surface dissociation step H2(ad) → 2 H(ad) on molybdenum(110) with a pre-existing chlorine coverage of 8.9 atoms per nm², 1.12 nm² cell by harmonic transition-state theory on optB88-vdW//rev-vdW-DF2 (remark: the same calculation in rev-vdW-DF2 missed its lab check on clean surfaces' barriers) → log10 of the forward rate coefficient in s⁻¹ at 200 °C 2.3, log10 of the forward rate coefficient in s⁻¹ at 300 °C 3.5, log10 of the forward rate coefficient in s⁻¹ at 400 °C 4.3, log10(reaction probability per collision from the gas) at 300 °C, site blocking by the layer ignored -7.6
reaction Ru(cod)* + O* → Ru* + cyclo[CH(O)CH2CH2CHCHCH2CH2CH]* on Ru(0001), cod: 1,5-cyclooctadiene by harmonic transition-state theory on r²SCAN+rVV10//rev-vdW-DF2 (remark: the same calculation in rev-vdW-DF2 missed its lab check on barriers; the saddle is only one stage's, and another may be higher; the barrier may be too low, as DFT didn't follow the whole path; DFT didn't follow the whole path) → lg(k_f/s⁻¹) at 200 °C, site-normalised, unit coverages -16.5, lg(k_f/s⁻¹) at 300 °C, site-normalised, unit coverages -11.4, lg(k_f/s⁻¹) at 400 °C, site-normalised, unit coverages -7.9, log10 of the reverse rate constant in s⁻¹ at 300 °C, per site at unit coverages -3.1
CH3O(ads) → CH3(ads) + O(ads) on the Ir(211) surface by harmonic transition-state theory on optB88-vdW//rev-vdW-DF2 (remark: the same calculation in rev-vdW-DF2 missed its lab check on barriers) → log10 of the forward rate coefficient in s⁻¹ at 200 °C -1.8, log10 of the forward rate coefficient in s⁻¹ at 300 °C 0.8, log10 of the forward rate coefficient in s⁻¹ at 400 °C 2.7, log10 of the reverse rate constant in s⁻¹ at 300 °C, per site at unit coverages -5.5
the reaction CH2NH* → CH2* + NH* on Rh(111) by harmonic transition-state theory on optB88-vdW//rev-vdW-DF2 (remark: the same calculation in rev-vdW-DF2 missed its lab check on barriers) → log10 of the forward rate coefficient in s⁻¹ at 200 °C 0.2, log10 of the forward rate coefficient in s⁻¹ at 300 °C 2.6, log10 of the forward rate coefficient in s⁻¹ at 400 °C 4.3, log10 of the reverse rate constant in s⁻¹ at 300 °C, per site at unit coverages -0.4, log10 of the reactive uptake coefficient per gas-surface collision at T = 300 °C -1.2